Computed values

| Formula | Case | Theory | Remark | Areal density of Zr(film)–Ru(electrode) contacts [per nm²] | Minimum Zr(film)–Ru(electrode) interatomic distance d_min [Å] | Average length of interfacial contacts between Zr atoms of the film and Ru atoms of the electrode [Å] |
|---|---|---|---|---|---|---|
| a shorted capacitor of monoclinic (P21/c) ZrO2 (001) between O-ended RuO2(100) electrodes | 8 cation planes thick, clamped to the polar phase's lattice, twofold axis a along the polar phase's long axis, rutile RuO2 strained to fit the film, abrupt single-domain model, at the narrower of its two interfaces | r²SCAN+rVV10 | not checked against measurements; an electrode reconstructed; the film reconstructed here | 13.8 | 2.79 | 3.34 |